Zn$_3$LaN$_3$ (P6$_3$/mmc) / WC / computed widest DOS gap near the Fermi level E$_F$ 0.794 eV / computed ε(lowest unoccupied) − ε(highest occupied) 0.794 eV
In$_6$Co (P4/mmm) / r²SCAN+SOC / density of states within about 0.4 eV of the Fermi energy 0.576 states/eV per atom
(100)-oriented PtFe$_3$ surface (I4/mmm), 3.7 Å thick film / HISS (remark: doubtful: it includes the strain energy of another functional's geometry) / specific surface energy 1.73 J/m^2
Pd6Cu2B (Fm-3m), Li substituting for Pd, 1 in 24 / DFT-HSE06 (remark: doubtful) / density of states within about 0.4 eV of the Fermi energy 0.274 states/eV per atom
Al$_3$In$_3$PAs$_5$ (Pm), $\mathrm{Mg_{Al}}$ center (next to 3 As and 1 P), substituted fraction x = 1/6 / DFT-HSE06 / computed widest DOS gap near the Fermi level E$_F$ 1.286 eV / computed ε(lowest unoccupied) − ε(highest occupied) 0.000 eV
HgCd$_7$S$_7$Se (R3m), $\mathrm{Cu_{i}}$ (q = 0) center, 48 atoms/cell / DFT-PBEsol / computed ε(lowest unoccupied) − ε(highest occupied) 0.000 eV
ordered PbSe$_{0.25}$Te$_{0.75}$ (C2/m), $\mathrm{V_{Pb}}$ (q = 0) center (site 2 of 5), 48 atoms/cell / DFT-r2SCAN / mean radial shift ⟨Δr⟩ of the defect's first neighbours (negative if inward) -0.004 Å / displacement d$_{max}$ of the most displaced host atom 0.164 Å
RuTaPb$_2$O$_6$ (R-3) / DFT-PBEsol / density of states within about 0.4 eV of the Fermi energy 0.346 states/eV per atom / degree of spin polarisation around E$_F$ -46.74 % / largest atomic spin magnetic moment 0.637 μ_B